{"compound": "lanthanum iridium arsenide LaIrAs", "space_group": "#109", "method": "r2SCAN", "volume [Å³/atom]": 22.2}
{"compound": "Al3BN2P2", "space_group": "P-4m2", "system": "at 4 GPa", "method": "MS2", "volume [Å³/atom]": 12.5}